DFT results

## Ba3NiPd (R3m)
r2SCAN+rVV10 results
net magnetic moment: 0.12 μB per atom

## TiMoRu2P2 (P21/m)
r²SCAN results
remark: the magnetic order is undecided
net magnetic moment: 0.07 μB per atom

## K3Bi7Se12 (P-3)
r2SCAN+rVV10 results
net magnetic moment: 0.00 μB per atom

## BaCu4Al (Cmmm)
r²SCAN results
net magnetic moment: 0.00 μB per atom

## Cs4Bi2CdCl12 (R-3m)
r2SCAN+rVV10 results
net magnetic moment: 0.00 μB per atom

## Tb5Ni2Tl (I4/mcm)
r²SCAN results
remark: 4f moments left out; the magnetic order is undecided
net magnetic moment: 0.04 μB per atom

## antiperovskite Ca3SnO
r2SCAN+rVV10 results
net magnetic moment: 0.00 μB per atom

## PbZrO3 (Ima2)
r²SCAN results
net magnetic moment: 0.00 μB per atom

## BaNi2Ga3 (Cmcm)
r²SCAN results
net magnetic moment: 0.00 μB per atom

## Ta2Os (I4/mmm)
r²SCAN results
net magnetic moment: 0.00 μB per atom

## CuAlI4 (I-4)
r²SCAN results
net magnetic moment: 0.00 μB per atom

## LaCoSi2 (Cmcm)
r²SCAN results
remark: the magnetic order is undecided
net magnetic moment: 0.00 μB per atom